Simulation summary

a C vacancy near the interface of SiO2 on the polar faces of 4H-SiC (model 3), 6.4 Å into the 4H-SiC from interface 1, the Si face, (0001), of 4H-SiC against SiO2, at a site bonded to 4 Si | TASK (remark: one site in one model; shallow levels aren't counted) | thermodynamically stable charge state with E_F at the 4H-SiC valence band maximum 2 e | q at E_F = E_CBM (4H-SiC) -2 e